Crystal, Space group, Case, Functional, Remark, Result
Hf2InGa, Amm2, -, r²SCAN+SOC, -, density of states within about 0.2 eV of the Fermi level 0.522 states/eV per atom; mean Fermi velocity 5.898 10⁵ m/s
HfZrSbN, "P-6m2, hexagonal", -, DFT (LDA), -, density of states within about 0.2 eV of the Fermi level 0.415 states/eV per atom
WNi₆Sn, "P4/mmm, tetragonal", -, DFT (PBEsol), -, density of states within about 0.2 eV of the Fermi level 0.949 states/eV per atom; shear modulus (Hill average) 84.23 GPa; Young's modulus (Hill average) 223.8 GPa; elastic constant C11 306.1 GPa; elastic constant C12 180.5 GPa; elastic constant C13 175.1 GPa
TiNbNi₂Zn₂, "P-3m1, trigonal", +2% uniaxial strain along [1-100], DFT (r2SCAN), -, "density of states within about 0.2 eV of the Fermi level 0.427 states/eV per atom; energy relative to the unstrained cell 3.666 meV/atom; uniaxial stress, positive in tension 4.329 GPa"
Ti₄Se₅, "I4/m, tetragonal", -, DFT (LDA), -, density of states within about 0.2 eV of the Fermi level 0.809 states/eV per atom
WRuAl₂, "Amm2, orthorhombic", -, hybrid DFT (HSE06), -, density of states within about 0.2 eV of the Fermi level 0.546 states/eV per atom
Ca₂PdAl₃, "R-3m, rhombohedral", -, DFT (PBEsol), -, density of states within about 0.2 eV of the Fermi level 0.492 states/eV per atom; shear modulus (Hill average) 48.19 GPa; Young's modulus (Hill average) 118.3 GPa; elastic constant C11 133.9 GPa; elastic constant C12 40.69 GPa; elastic constant C13 38.61 GPa
Sc4Sb2AsTe, Cmmm, on the lattice of Sc4Bi2AsTe, WC, -, density of states within about 0.2 eV of the Fermi level 0.366 states/eV per atom
Mg2NiAu, Fm-3m, -, DFT (LDA), -, density of states within about 0.2 eV of the Fermi level 0.401 states/eV per atom; mean Fermi velocity 8.473 10⁵ m/s
Ga4NAs2P, R3m, -, DFT (PBEsol), -, density of states within about 0.2 eV of the Fermi level 0.078 states/eV per atom
YPt₂Ge₂, "I4/mmm, tetragonal", -, DFT (r2SCAN), -, density of states within about 0.2 eV of the Fermi level 0.482 states/eV per atom
MnHfN₂, "P3m1, trigonal", -, r²SCAN+rVV10, "doubtful: a missing or small moment may come from starting with too little spin, or none", density of states within about 0.2 eV of the Fermi level 0.534 states/eV per atom; mean Fermi velocity 3.214 10⁵ m/s
ZrPd₂, "I4/mmm, tetragonal", on the lattice of TiPd2, r²SCAN+D3(BJ)-ATM, -, density of states within about 0.2 eV of the Fermi level 0.541 states/eV per atom
beta-W-type Nb₃In, -, at 12 GPa, hybrid DFT (HSE06), "doubtful: differences from other cells or methods may come from unequal k-meshes, smearings or other settings", density of states within about 0.2 eV of the Fermi level 1.163 states/eV per atom
Heusler TiCu₂Al, -, "+3% uniaxial strain along [110], other dimensions held", HISS, -, "density of states within about 0.2 eV of the Fermi level 0.335 states/eV per atom; mean Fermi velocity 6.531 10⁵ m/s; energy relative to the unstrained cell 9.355 meV/atom; uniaxial stress, positive in tension 7.149 GPa"
CaGa₂Al₂, "P4/nmm, tetragonal", -, hybrid DFT (HSE06), -, density of states within about 0.2 eV of the Fermi level 0.179 states/eV per atom